compound & system & method & remark & result \\
\hline
SiO$_2$(101) (α-cristobalite, 4.9 single silanols/nm²) & band of the Si-O stretch of O bonded to Si and Zr (mixed with the Zr-O stretch of O bonded to Si and Zr; one mode per cell) at the reacting site after the step Zr-O-H* + HfCl4 → Zr-O-HfCl3* + HCl (earlier: ZrCl4 binds at O-H and loses Cl as HCl, then H2O replaces the grafted group's Cl with OH, releasing HCl (three times)), A$_{cell}$ = 1.6 nm² & r²SCAN+rVV10 & the product may have lower forms & average length of the stretching bonds 1.620 Å; Cartesian IFC between the bonded atoms in the bond direction 24.1 eV/Å²; portion of the band attributable to the stated motion 62 % \\
(0001) face of beta-Si$_3$N$_4$ carrying 6.0 NH$_2$ sites and 6.0 NH sites per nm² & band of the N-H stretch of weakly hydrogen-bonded NH bonded to two Si (2 modes per cell) at the reacting site before the step Ru(chd)(CO)3 → Ru(chd)(CO)2* + CO (chd = 1,3-cyclohexadiene), A$_{cell}$ = 1.5 nm² & PBEsol & - & average length of the stretching bonds 1.040 Å \\